Task: estimate the HSE06 on r2SCAN+rVV10 geometries result for a slab model of the orthorhombic Pca21 ZrO₂ (011) surface (free-standing, 8 cation layers) (c as the polar axis, unpassivated, surface polarity assigned as cleaved) (remark: not checked against measurements; the film left that phase as it relaxed, and what it became depends on the search).
Answer: surface excess energy per unit area relative to the parent crystal, averaged over both sides 1.164 J/m^2, energy with respect to the bulk monoclinic (P21/c) phase 406.1 meV per cation and vacuum level (VL) offset of the +P face with respect to the −P face 0.00 eV

Q: What does optB88-vdW//r2SCAN+rVV10 give for RuO4 adsorbed on a full inhibitor layer of (dimethylamino)dimethyl(octyl)silane (bound by SiMe2(nOct)(NMe2) → SiC12H28N* + ½ H2; 1.3 per nm²) on clean Cu(111) (1.48 nm² supercell) (remark: not checked against measurements)?
A: The molecular ΔE_ads (negative for binding) is -3.08 eV.

Q: What does r2SCAN give for a Zn atom (neighbours O at 1.90, 1.93, 1.99 and 2.14 Å; H at 1.70 Å; nearest metal Zn at 3.02 Å; 1.7 Å from the defect) at interstitial H (charge 0; as H on metal; nearest metals Zn at 1.7 Å, In at 2.0 Å, Zn at 2.3 Å, In at 2.8 Å and In at 2.9 Å) in amorphous In-Zn oxide (In:Zn = 1:2) (remark: a learned potential made the glass; the structure isn't a minimum in HSE06; this form is never the stable one in HSE06)?
A: The atomic s spin population ρ_s in the PAW sphere is -0.011 electrons, the p-projected spin density integrated over the atomic PAW sphere is -0.009 electrons and the local d spin magnetization in the PAW sphere is 0.086 electrons.

Task: estimate the LDA result for polar orthorhombic (Pca21) HfO2 with V on 12.5% of the cation sites and compensating vacancies on 3.12% of the cation sites (stress-free, one quasi-random Hf27V4O64 cell, single domain, axis 1 the long one and 3 along the polarization as counted from fluorite) (remark: not checked against measurements).
Answer: elastic stiffness coefficient c44 (Voigt notation) 73 GPa, elastic stiffness coefficient c55 (Voigt notation) 56 GPa and elastic stiffness coefficient c66 (Voigt notation) 99 GPa

Task: estimate the rev-vdW-DF2 on r2SCAN+rVV10 geometries result for the reaction Si-O + HF → Si-F + H-O of one molecule with one Si-O bond in amorphous SiOₓ with x = 1.75 (modelled as Si40O70) (at the bond with the lowest transition state found) (remark: barely checked against measurements; the glass is a bond-switching model; probably about 0.2 eV too low, to judge by coupled cluster on molecules).
Answer: activation energy relative to the molecule's lowest-energy state next to the bond 0.60 eV

Q: What does r2SCAN+rVV10 give for wurtzite AlN with Sc on 33.3% of the cation sites ((0001) film at +3% biaxial strain, one quasi-random Al32Sc16N48 cell) (remark: this method missed its lab check; functionals disagree widely)?
A: The k_t² is 40.8 %.

Q: What does PBE0-D3(BJ)//ωB97X-D3(BJ) give for the gas-phase dissociative ionization e⁻ + chd → C6H7⁺ (SMILES [CH]1C=CC=CC1) + H + 2 e⁻ (parent molecule: 1,3-cyclohexadiene)?
A: The thermochemical threshold at 0 K is 9.71 eV.

Q: What does r2SCAN+rVV10 give for the etch step *Pt + *OH + HF(g) → *Pt-F + H2O(g) (HF turning OH into H2O; once the site has reacted with 1 HF) on Pt(111), with a quarter layer of O in fcc hollows (2×2) (1.07 nm² surface cell) (remark: its electronic state is in doubt)?
A: The zero-point vibrational energy correction to the barrier from the adsorbed state is -0.02 eV, the zero-point energy correction to the transition-state energy, relative to the separated reactants is 0.04 eV, the ZPE correction to the adsorption energy before reaction is 0.06 eV and the zero-point energy correction to the reaction energy, from separated reactants to separated products is -0.01 eV.

Task: estimate the r2SCAN result for an ordered alloy with B substituting for 1 of 8 Al atoms in AlN (aluminum nitride) (P6₃mc, No. 186) (wurtzite, charge-neutral Al₇BN₈ supercell, space group P3m1, uniaxial tension along [0001], other stress components relaxed) (remark: not checked against measurements; earlier instabilities weren't tested; the crystal gives way abruptly).
Answer: ideal tensile strength (first maximum of the true stress) 27.8 GPa and engineering strain corresponding to the ideal tensile strength 8.8 %

Q: What does HSE06-D3(BJ)//r2SCAN+rVV10 give for the reaction MoCl5 → MoCl4* + Cl* at a full inhibitor layer of butylphosphonic acid (bound by BuPO3H2 + OH* → PC4H10O3* + H2O; 5.4 per nm²), less one molecule per cell, on amorphous Al₂O₃ with 7.2 OH/nm² (1.11 nm² supercell) (remark: not checked against measurements; a surface atom is drawn up, over an unknown barrier; one patch of a glass that a learned potential made; the reference layer relaxed to a lower form; the slab has a lower form)?
A: The ΔE, separated reactants → adsorbed products is -1.22 eV.

Q: What does LAK on r2SCAN geometries give for a Ga atom (bonded to 4 O; 3.71 Å from the defect) at interstitial H (charge -1; as H on metal; nearest metals In at 1.8 Å, In at 1.9 Å, Zn at 2.6 Å, Ga at 2.8 Å and In at 3.4 Å) in a-InGaZnO₄ at a low density of 5.24 g/cm³ (remark: such values missed their lab check; a learned potential made the glass; usually not the lowest form at this charge; includes a lasting rearrangement of the glass; the sign means little, as η is near 1)?
A: The ⁷¹Ga quadrupole coupling C_Q (eQV_zz/h) is -12.4 MHz.

Task: estimate the ωB97M-V//ωB97X-D3(BJ) result for the gas-phase dissociative electron attachment e⁻ + SiMeCl2 → SiCl2⁻ + CH3 (remark: not checked against measurements).
Answer: thermochemical threshold at 0 K 0.83 eV

Task: estimate the optB88-vdW//rev-vdW-DF2 result for dissociation of adsorbed C₂H₆ into 2 adsorbed CH₃ on the Al-terminated Al₃Ti(110) surface (remark: the same calculation in rev-vdW-DF2 missed its lab check).
Answer: activation barrier relative to the adsorbed reactant 2.67 eV and transition-state energy referenced to the vapor-phase reactant 2.42 eV

Task: estimate the r2SCAN ΔSCF on r2SCAN+rVV10 geometries result for a Si atom (bonded to 4 Cl, and to N of the surface) of intact adsorbed SiCl4 on a-Si₃N₄ with 4.3 NH₂ sites and 4.3 NH sites per nm² of surface (at a coverage of 0.86/nm²) (remark: not checked against measurements; one small patch, and a learned potential made the glass; the surface is metastable, as it has a lower form; a bond of the surface opens).
Answer: Si 2p3/2 XPS peak shift in binding energy, referenced to Si with 4 bonded Cl neighbours in SiCl₄ vapour -3.41 eV, Si 2p3/2 CLS in the initial-state approximation, relative to Si bonded to 4 Cl in an isolated SiCl₄ molecule -2.15 eV and final-state effect on the Si 2p3/2 core-electron binding energy shift from Si bonded to 4 Cl in gaseous SiCl₄ -1.26 eV

Task: estimate the PBEsol ΔSCF on HSE06 geometries result for an Al atom (bonded to 4 O at 1.71 to 1.81 Å; 2.5 Å from the defect's centre; 4.2 Å into the amorphous Al2O3 from the interface at the N face (000-1) of Al0.25Ga0.75N) at an O vacancy (charge +1; spin moment 1 μB; 3.2 Å into the amorphous Al2O3 from the interface at the N face (000-1) of Al0.25Ga0.75N) in a stack of (0001) Al₀.₂₅Ga₀.₇₅N capped with Al₂O₃ (remark: atoms' shifts narrowly missed their lab check; one small model of the interface; the glass has partly ordered; the mean of any spin-split line; the frozen core made Al's shifts 12% off in test molecules; includes this model's interface dipole).
Answer: Al 2p core-level shift (CLS) from the mean binding energy inside the Al₀.₂₅Ga₀.₇₅N in the absence of the defect 1.53 eV

Q: What does r2SCAN give for a Ga atom (neighbours O at 1.83, 1.85, 1.87 and 1.87 Å; nearest metal Zn at 2.87 Å; 2.39 Å from the defect) at interstitial H (charge +1; as a hydroxyl; nearest metals Ga at 2.4 Å, Zn at 2.7 Å, In at 2.7 Å, Ga at 2.8 Å and In at 3.0 Å) in amorphous InGaZnO_x (In/Ga/Zn molar ratio 1/2/1) (remark: not checked against measurements; a learned potential made the glass; without the cell's charged background, about 0.2 eV higher per unit of positive charge; with the core hole its sign may differ)?
A: The Ga 1s binding energy shift in the initial-state approximation, relative to the Ga mean in the pristine film is 0.84 eV and the initial-state ΔBE(Ga 1s) vs. the same atom without the defect is 0.62 eV.

Q: What does RPBE give for manganese impurity at the CSL Σ3 (112)[1-10] symmetric tilt boundary in face-centred cubic iridium (A = 0.72 nm² per solute) (remark: the same calculation in r2SCAN missed its lab check)?
A: The impurity segregation energy from substitutional solution in bulk iridium, energetically most favourable site (negative if bound) is -0.04 eV.

Task: estimate the harmonic transition-state theory on rev-vdW-DF2 result for MoO₂Br₂* → MoO₂Br* + Br* on Mo(110) already carrying 10.7 × 10¹⁴ Si adatoms/cm² (surface cell area 1.12 nm²) (remark: this method missed its lab check on clean surfaces' barriers; an adsorbed state may be short-lived; no saddle, as the path falls straight to the products; may be too fast, as any rise to the separated fragments isn't counted).
Answer: decadic logarithm of the forward rate coefficient in s⁻¹ at 200 °C 12.9, decadic logarithm of the forward rate coefficient in s⁻¹ at 300 °C 12.9 and decadic logarithm of the forward rate coefficient in s⁻¹ at 400 °C 12.8

Task: estimate the rev-vdW-DF2 result for CO adsorbed on the Rh(111) surface with 9.9 preadsorbed CO per nm² (surface cell area 1.01 nm²).
Answer: minimum bond length from adsorbed-species carbon to surface rhodium 1.86 Å and internal C-O bond length of the adsorbate 1.15 Å

Q: What does r2SCAN+rVV10 give for wurtzite GaN with Mg on 12.5% of the cation sites and Si on 12.5% of the cation sites (stress-free, one quasi-random Ga36Mg6Si6N48 cell, single domain) (remark: not checked against measurements)?
A: The elastic stiffness coefficient c11 (Voigt notation) is 346 GPa, the elastic stiffness coefficient c12 (Voigt notation) is 131 GPa, the elastic stiffness coefficient c13 (Voigt notation) is 98 GPa, the elastic stiffness coefficient c33 (Voigt notation) is 370 GPa and the elastic stiffness coefficient c44 (Voigt notation) is 95 GPa.

Q: What does PW6B95-D3(BJ)//ωB97X-D3(BJ) give for the product adduct in the gas-phase ligand-exchange reaction of MoO₂I₂ with AlH₃ to give MoH(O)₂I and AlH₂I (spin singlet) (remark: not checked against measurements)?
A: The ΔH_298 with respect to the isolated reactants is -158.2 kJ/mol.

Q: What does scalar-relativistic CCSD(T) give for a pair of neutral Be and Sr atoms in vacuum (lowest-energy state found, with respect to the isolated atoms) (remark: not checked against measurements)?
A: The V(r = 0.8 Å) is 96.13 eV, the V(r = 0.9 Å) is 64.77 eV, the V(r = 1 Å) is 43.84 eV, the V(r = 1.1 Å) is 29.98 eV, the V(r = 2.2 Å) is 2.132 eV and the V(r = 2.4 Å) is 1.383 eV.

Task: estimate the DD-PBE0 on HSE06 geometries result for a vacancy–N defect pair (Va(Si)–N(C)) in 4H-silicon carbide (4H polytype, charge 0, spin 3/2, on the hexagonal site of C and the quasi-cubic site of Si, about Cs symmetry, nucleus: N with 3 Si at 1.78 Å, part of the defect, 3.47 Å from the atom with the most spin) (remark: a state with opposed spins is lower; not HSE06's ground state).
Answer: isotropic part of the nitrogen-14 hyperfine tensor 2.00 MHz, nitrogen-14 anisotropic hyperfine parameter (A∥ − a)/2 0.88 MHz, quadrupolar coupling constant C_Q for nitrogen-14 -2.10 MHz and local spin population from Voronoi analysis 0.052 electrons

Task: estimate the r2SCAN+rVV10 result for monoclinic Hf₀.₅Zr₀.₅O₂, space group P21/c, with Ge substituted on 3.12% of the cation sublattice (cell and ions relaxed to zero stress, single Zr₁₆Hf₁₅GeO₆₄ SQS cell).
Answer: effective coordination of Ge atoms 5.6, d_mean(Ge), bond length 1.931 Å, effective coordination of Hf atoms 6.7, d_mean(Hf), bond length 2.127 Å, effective coordination of Zr atoms 6.6 and d_mean(Zr), bond length 2.134 Å

Task: estimate the LDA result for Ti-doped polar orthorhombic ZrO₂ (Pca2₁) with Ti on 6.25% of cation sites ((001) layer strained biaxially by 0%, random alloy modelled by a single Zr₃₀Ti₂O₆₄ SQS, no domain walls, long axis as 1 and polarization direction as 3, fluorite taken as the nonpolar reference) (remark: not checked against measurements).
Answer: piezoelectric modulus d33,f of a laterally clamped film along the surface normal -5.29 pm/V

Q: What does r2SCAN give for Cd on Ru's site at the I2 stacking fault on (0001) in Ru (P63/mmc)?
A: The Bader charge of Cd at the site nearest the fault plane is 0.26 e, the d_NN(Cd), site closest to fault plane is 2.758 Å, the net atomic charge of Cd from Bader analysis, far from the fault is 0.26 e, the d_NN(Cd) far from the fault is 2.719 Å and the defect relaxation volume away from the fault, in the bulk-like region is 5.0 Å3.

Q: What does scalar-relativistic PBE0 give for a pair of neutral Si and W atoms in vacuum (lowest-energy state found, with respect to the isolated atoms) (remark: not checked against measurements)?
A: The V(r = 0.25 Å) is 9685.5 eV, the V(r = 0.3 Å) is 6154.6 eV, the V(r = 0.35 Å) is 4116.6 eV, the V(r = 0.4 Å) is 2862.6 eV, the V(r = 0.45 Å) is 2039.1 eV and the V(r = 0.5 Å) is 1470.4 eV.

Q: What does ωB97M-V//ωB97X-D3(BJ) give for O⁻ formation from gaseous ReO₃H by electron-induced ion-pair dissociation, leaving ReO₂H⁺ (remark: not checked against measurements)?
A: The thermochemical threshold at 0 K is 14.50 eV.

Q: What does r2SCAN+rVV10 give for the AbBcA BaCcB → AbBcA CbAaC sliding pathway of bilayer α-In₂Se₃ with its four-coordinate sides on the outside (stacking listed bottom to top, anions in uppercase) (remark: this method missed its lab check; a layer's own planes slip at some shifts, so it may keep its form only by symmetry)?
A: The shear domain-wall width w from the Frenkel-Kontorova (FK) model is 3.51 nm.

Task: estimate the optB88-vdW//rev-vdW-DF2 result for CH₃C(CH₃)N on Si-terminated hexagonal MoSi₂(10-11) (remark: the same calculation in rev-vdW-DF2 missed its lab check).
Answer: formation energy relative to CH₄(g), NH₃(g) and H₂(g) 1.39 eV

Q: What does r2SCAN+rVV10 give for the reaction SiH3Me → SiH2Me* + H* (SiH3Me = methylsilane) on unpassivated, adsorbate-free p(2x2) Ge(100) with asymmetric surface dimers (1.28 nm² supercell) (remark: not checked against measurements)?
A: The ΔE, separated reactants → adsorbed products is -1.62 eV.

Task: estimate the r2SCAN ΔSCF result for an O atom (neighbours Ga at 1.86 Å (which has 4 O), Zn at 2.09 Å (3 O), In at 2.12 Å (6 O), Zn at 2.13 Å (4 O); 3.5 Å from the defect) at an O vacancy (charge 0; the missing O was bonded to 3 In and 1 Zn; nearest metals In at 1.8 Å, Zn at 1.8 Å, In at 2.2 Å, In at 2.9 Å and Zn at 3.7 Å) in amorphous In-Ga-Zn oxide (In:Ga:Zn = 1:1:2) (remark: not checked against measurements; a learned potential made the glass).
Answer: O 1s chemical shift in binding energy, referenced to the average of all O sites in the defect-free film 0.09 eV